[rev-vdW-DF2//r²SCAN+rVV10] bare TiN(100), bis(ethylcyclopentadienyl)ruthenium adsorbed on a full inhibitor layer of methanesulfonic acid (bound by MeSO3H → CH3SO3* + ½ H2; 5.6 per nm²), less one molecule per cell,, 1.78 nm² cell (remark: not checked against measurements): molecular adsorption energy (negative if bound) = -0.72 eV
[ωB97M-V//r²SCAN+rVV10] amorphous HfO2 with 6.7 OH per nm², H2O adsorbed on a full inhibitor layer of isopropanol (bound by iPrOH + OH* → C3H7O* + H2O; 5.0 per nm²), 1.19 nm² cell (remark: r2SCAN+rVV10 missed its lab check on layers' densities and losses; one patch of a glass that a learned potential made): molecular adsorption energy (negative if bound) = -0.81 eV